Calculated properties

| formula | case | method | remark | result |
|---|---|---|---|---|
| TiN(111) capped by 1 ML O in the next-layer N positions, with one in three O bearing H | reaction O-[C6H11]* + Ru(EtCp)2 → O-Ru(EtCp)* + [C6H11]EtCp (Ru(EtCp)2 = bis(ethylcyclopentadienyl)ruthenium) at a full inhibitor layer of 3-hexyne (bound by hexyne + H* → C6H11*; 3.1 per nm²), cell footprint 1.62 nm² | rev-vdW-DF2//r2SCAN+rVV10 | not checked against measurements; from a constrained structure, not a true saddle; other bonds change too | TS energy relative to separated reactants 6.52 eV; ETS − EIS, with the adsorbed state as initial state (IS) 7.10 eV |
| clean Pt(111) surface | reaction [C4H10O3P]* + Ru(tmm)(CO)3 → [C4H10O3P]Ru(tmm)(CO)2* + CO (Ru(tmm)(CO)3 = tricarbonyl(trimethylenemethane)ruthenium) at a full inhibitor layer of butylphosphonic acid (bound by BuPO3H2 → PC4H10O3* + ½ H2; 4.8 per nm²), cell footprint 1.67 nm² | optB88-vdW//r2SCAN+rVV10 | not checked against measurements; an unconfirmed saddle | TS energy relative to separated reactants 1.12 eV; ETS − EIS, with the adsorbed state as initial state (IS) 1.58 eV |
| clean W(110) surface | reaction [C4H9S]* + Mo(PhEt)2 → [C4H9S]Mo(PhEt)* + PhEt (Mo(PhEt)2 = bis(ethylbenzene)molybdenum) at a full inhibitor layer of butanethiol (bound by BuSH → C4H9S* + ½ H2; 6.1 per nm²), less one molecule per cell,, cell footprint 1.48 nm² | optB88-vdW//r2SCAN+rVV10 | not checked against measurements; a structure isn't fully relaxed; from a constrained structure, not a true saddle; the reference layer relaxed to a lower form | TS energy relative to separated reactants 4.95 eV |
| wurtzite CoO(0001) with 5.7 bridging OH per nm² (a model of native cobalt oxide) | reaction O-H* + Hf(NO3)4 → O-Hf(NO3)3* + HNO3, cell footprint 1.40 nm² | optB88-vdW//r2SCAN+rVV10 | r2SCAN+rVV10 missed its lab check on barriers; a lower path may exist; this method nearly closes the oxide's gap | TS energy relative to separated reactants -1.52 eV |